Within r²SCAN+rVV10//rev-vdW-DF2, Hf(MeCp)(CH3) adsorbed on Si-terminated HfSi(210) (axes b < c < a) (remark: the same calculation in rev-vdW-DF2 missed its lab check) is found to have a ΔEf (vs. Hf(s), CH4(g), H2(g)) of 4.94 eV.
Within optB88-vdW//rev-vdW-DF2, NH2 on PF3-precovered Ru(0001) (2.9 PF3/nm²) (1.02 nm² cell) (remark: the same calculation in rev-vdW-DF2 missed its lab check on clean surfaces) is found to have an E_f (vs. NH3(g), H2(g)) of -0.82 eV and a coverage-induced change in adsorption energy from the clean surface (positive if weaker) of -0.09 eV.
Within rev-vdW-DF2, CH3C(CH)O/Ir(100) (remark: this method missed its lab check) is found to have an E_f [CH4(g)/H2O(g)/H2(g) reference] of 1.82 eV.
Within rev-vdW-DF2, SiH2CH3 adsorbed on Si-terminated tetragonal MoSi2(112) precovered with 16.9 Si per nm² (1.24 nm² cell) (remark: this method missed its lab check on clean surfaces; the surface itself rearranges; the layer rearranges into a lower form than its reference) is found to have an E_f [CH4(g)/SiH4(g)/H2(g) reference] of -0.61 eV and a coverage-induced change in adsorption energy from the clean surface (positive if weaker) of 0.02 eV.
O(ads) on Rh(211) predosed with Cl to 5.6 atoms per nm² (1.07 nm² cell) was studied in rev-vdW-DF2 (remark: this method missed its lab check on clean surfaces), where its E_f (vs. H2O(g), H2(g)) equals 0.98 eV and its coverage-induced change in adsorption energy from the clean surface (positive if weaker) equals 0.88 eV.
Within r2SCAN, near-interface V_O in an Al2O3/SiO2/Si(001) heterostructure (2.6 Å into the amorphous SiO2 from interface 4, the lower (001) face of Si against SiO2, at a site bonded to 2 Si, Fermi level at the VBM of Si, against O2 molecules) (remark: one site in one model; not checked against measurements) is found to have a formation energy, charge state 0 of 5.67 eV.
CH3C(CH3)CH3* on Al/Ru-terminated RuAl(110) was studied in RPBE//rev-vdW-DF2 (remark: the same calculation in rev-vdW-DF2 missed its lab check; some starts fell apart, so it may be short-lived), where its E_f (vs. CH4(g), H2(g)) equals 3.75 eV.
Hf(HF)NF* on Hf/N-terminated HfN(100) was studied in RPBE//rev-vdW-DF2 (remark: the same calculation in rev-vdW-DF2 missed its lab check; some starts fell apart, so it may be short-lived), where its energy of formation from Hf(s), HF(g), NH3(g) and H2(g) equals -2.22 eV.
Within HSE06, interstitial H near the interface of nitrided SiO2 on Si0.75Ge0.25(110) strained to Si (0.5 Å into the amorphous SiO2 from interface 1, bonded to 1 N at charge +1, bonded to 1 Si at charge -1, Fermi level at the VBM of Si0.75Ge0.25, against H2 molecules) (remark: one site in one model; the H stays a proton, with its electrons on the stack's own atoms; not checked against measurements) is found to have a formation energy, charge state 0 of 1.26 eV.
Within RPBE//rev-vdW-DF2, BH2 on acac-precovered Mo(110) (2.3 acac/nm²) (1.75 nm² cell, acac: acetylacetonate) (remark: the same calculation in rev-vdW-DF2 missed its lab check on clean surfaces; the layer rearranges into a higher form than its reference, and a lower one may exist; the layer has a lower arrangement that the search missed) is found to have an E_f (vs. BH3(g), H2(g)) of -1.66 eV.
Within r2SCAN, a near-interface V_Al in a pseudomorphic Al0.25Ga0.75N/GaN(0001) heterostructure (4.2 Å into the Al0.25Ga0.75N from interface 1, the Ga face, (0001), of GaN against Al0.25Ga0.75N, at a site bonded to 4 N, Fermi level at the VBM of GaN, against fcc Al) (remark: one site in one model; the defect moves or rebonds away from this site; not checked against measurements) is found to have a formation energy, charge state +4 of 9.30 eV, a formation energy, charge state +3 of 8.88 eV and a formation energy, charge state +2 of 9.23 eV.
a Si vacancy near the interface of SiO2 on 4H-SiC(1-100) (2.1 Å into the 4H-SiC from interface 2, at a site bonded to 4 C, Fermi level at the VBM of 4H-SiC, against Si) was studied in r2SCAN (remark: one site in one model; the defect moves or rebonds away from this site; includes a wider rearrangement of the stack; not checked against measurements), where its formation energy, charge state +2 equals 3.43 eV, its formation energy, charge state +1 equals 4.20 eV and its formation energy, charge state 0 equals 6.34 eV.